RPBE on r2SCAN geometries gives solute Ga atoms in hafnium carbide (space group Fm-3m) (rich limits from the elemental reference phases or the onset of spontaneous vacancy formation, neglecting secondary compound phases) (remark: the same calculation in r2SCAN missed its lab check; this route is in doubt) an equilibrium Ea for Hf-vacancy-assisted diffusion from the ground-state site, Hf-rich of 12.18 eV and an equilibrium activation energy for diffusion by the Hf vacancy mechanism, relative to its most stable site (C-rich limit) of 8.95 eV.